DFT results

Calculations on NaLiTe (P42/mmc) with TPSS yield an electron effective mass of 0.24 m_e. Calculations on Pb2Hg2Se3Te (P3m1) with HSE06 hybrid DFT yield an electron effective mass of 0.17 m_e. With vdW-DF, we obtain for ordered Cs0.5Li0.5I (Immm) an electron effective mass of 0.34 m_e. With mBJ, we obtain for Hf2PbGeO8 (Cmm2) an electron effective mass of 0.49 m_e. With r2SCAN+D4, we obtain for Cd7S4TeSe2 (Cm) an electron effective mass of 0.12 m_e. Calculations on LaPdSb (F-43m) with DFT (PBEsol) yield an electron effective mass of 0.42 m_e. With DFT (PBEsol), we obtain for YSc2Al2N5 (Cm) an electron effective mass of 0.30 m_e. Calculations on Mg4ZnCdO6 (C2/m) with DFT (PBEsol) yield an electron effective mass of 0.29 m_e. With TASK, we obtain for Ga3Al3P4Sb2 (Pmm2) (remark: doubtful) an electron effective mass of 0.33 m_e. Calculations on MgCuGaSe3 (Cm) with DFT (PBEsol) (remark: doubtful: the gap is so narrow that the bands may be inverted) yield an electron effective mass of 0.07 m_e. With r2SCAN meta-GGA, we obtain for InSnBr3 (C2/m) an electron effective mass of 0.40 m_e. Calculations on CdTl2Cl2 (I4/mmm) with DFT-LDA yield an electron effective mass of 0.30 m_e. Calculations on CsRbNa2Ti2O6 (Amm2) with r2SCAN meta-GGA yield an electron effective mass of 1.74 m_e. Calculations on ordered ZnS0.8Se0.2 (Cm) with DFT (PBEsol) yield an electron effective mass of 0.15 m_e. Calculations on In6AlP5As2 (R3m) with r2SCAN meta-GGA yield an electron effective mass of 0.07 m_e. Calculations on Zr2SSeTe2 (R3m) with rVV10 (remark: doubtful: the gap is so narrow that the bands may be inverted) yield an electron effective mass of 0.92 m_e. With r2SCAN meta-GGA, we obtain for Li2AgAsS4 (I-42m) an electron effective mass of 0.62 m_e. Calculations on W4SeS3Te4 (Pm) with rVV10 (remark: doubtful) yield an electron effective mass of 0.67 m_e. Calculations on Sr2CaSSe2 (C2/c) with revTPSS (remark: doubtful) yield an electron effective mass of 0.39 m_e. Calculations on Rb2CsTeH (P4/mmm) with DFT-LDA yield an electron effective mass of 0.38 m_e. Calculations on BaVBiO6 (P312) with DFT (PBEsol) yield an electron effective mass of 0.50 m_e. Calculations on AlBiCl6 (P312) with mTASK (remark: doubtful) yield an electron effective mass of 2.46 m_e. With mBEEF, we obtain for KBiSeTe (R3m) an electron effective mass of 0.19 m_e. Calculations on LaRuBiO6 (P312) with DFT (PBEsol) (remark: doubtful: the gap is so narrow that the bands may be inverted) yield an electron effective mass of 1.09 m_e. With DFT (PBEsol), we obtain for SrYAgTe3 (Cmcm) an electron effective mass of 0.68 m_e. Calculations on CaTl2Br4 (C2/m) with r2SCAN meta-GGA yield an electron effective mass of 0.54 m_e. Calculations on Pb4MgS3Se2 (I4mm) with DFT (PBEsol) yield an electron effective mass of 0.25 m_e. With HSE06 hybrid DFT, we obtain for aluminum orthovanadate (AlVO4) (F-43m) an electron effective mass of 3.02 m_e. Calculations on NaLiMgCl4 (P2/m) with DFT (PBEsol) yield an electron effective mass of 0.41 m_e. With r2SCAN meta-GGA, we obtain for Nb4Ir4Ga2BiSb (I-4) (remark: doubtful) an electron effective mass of 0.27 m_e. With rev-vdW-DF2, we obtain for BaGaAlS4 (P4/nbm) an electron effective mass of 0.38 m_e. With vdW-DF-cx, we obtain for ZrSb2O6F2 (P-3m1) an electron effective mass of 0.42 m_e.